DFT results

Sr-doped, O-deficient tetragonal Hf0.5Zr0.5O2 (P42/nmc) with Sr on 3.12% of cation sites and compensating vacancies on 1.56% of O sites, -1% biaxial strain relative to the polar phase's (001) plane, lowest-energy orientation for this phase, one Zr16Hf15SrO63 SQS cell / HSE06 on r²SCAN+rVV10 geometries (remark: not checked against measurements) / computed band gap (counting any defect levels): 5.67 eV
Mg-doped antipolar o-Hf0.5Zr0.5O2 (Pbca), Mg on 3.12% of cation sites, 1.56% compensating and 1.56% uncompensated V_O as fractions of O sites, fully relaxed, single Zr16Hf15MgO62 SQS / PBEsol (remark: not checked against measurements) / computed band gap (counting any defect levels): 1.37 eV
perovskite superlattice with BaTiO3 and CaTiO3 layered parallel to the (110) plane, 1/1 superlattice, fully relaxed, space group Amm2 / PBEsol (remark: not checked against measurements; functionals give different forms of the perovskite cell) / computed band gap: 2.09 eV
antipolar orthorhombic (Pbca) ZrO2 with V on 12.5% of the cation sites and N on 6.25% of the anion sites, stress-free, one quasi-random Zr28V4O60N4 cell / HSE06 on r²SCAN+rVV10 geometries (remark: not checked against measurements) / computed band gap (counting any defect levels): 3.64 eV
ZrO2 in the tetragonal P42/nmc structure with La replacing 3.12% of the cations and H replacing 1.56% of the anions, fully relaxed, single Zr31LaO63H SQS / HSE06 (remark: not checked against measurements) / computed band gap (counting any defect levels): 5.44 eV
rock salt Al0.75Sc0.25N with Ca on 8.33% of the cation sites and Ti on 8.33% of the cation sites, stress-free, one quasi-random Al28Sc12Ti4Ca4N48 cell / HSE06 on r²SCAN+rVV10 geometries (remark: this method missed its lab check) / computed band gap (counting any defect levels): 1.24 eV
polar orthorhombic (Pca21) ZrO2 with Ba on 3.12% of the cation sites and Ta on 6.25% of the cation sites, stress-free, one quasi-random Zr29Ta2BaO64 cell, uniform polarization reversal with the polar and spacer layers swapping roles / HSE06 on r²SCAN+rVV10 geometries / computed band gap (at the transition state): 5.42 eV
antipolar orthorhombic Pbca HfO2 with 1.56% uncompensated O vacancies on the O sites, lattice-matched to the (001) plane of the polar phase at 0% biaxial strain, in its own lowest-energy orientation, Hf32O63 supercell / r²SCAN+rVV10 (remark: not checked against measurements) / computed band gap (counting any defect levels): 2.10 eV
ZnO:Li,Y (16.7 and 16.7 cat%, respectively), layered hexagonal structure with the layers fixed flat, fully relaxed, single Zn32Li8Y8O48 SQS / LDA (remark: the same calculation in HSE06 missed its lab check) / computed band gap (counting any defect levels): 1.35 eV
zinc- and oxygen-doped cubic rocksalt Al0.67Sc0.33N (8.33% of cation sites and 8.33% of anion sites, respectively), fully relaxed, single Al28Sc16Zn4N44O4 SQS / r²SCAN+rVV10 (remark: the same calculation in HSE06 missed its lab check) / computed band gap (counting any defect levels): 1.80 eV
tetragonal (P42/nmc) ZrO2 with Ge on 6.25% of the cation sites and Sn on 6.25% of the cation sites, stress-free, one quasi-random Zr28Ge2Sn2O64 cell / r²SCAN+rVV10 (remark: not checked against measurements) / computed band gap (counting any defect levels): 4.10 eV
clustered-dopant tetragonal (P42/nmc) HfO2 with Y on 12.5% of cation sites and compensating vacancies on 3.12% of O sites, the dopants sitting on neighbouring sites, Hf28Y4O62 cell at its equilibrium lattice parameters / HSE06 on r²SCAN+rVV10 geometries (remark: not checked against measurements) / computed band gap (counting any defect levels): 5.99 eV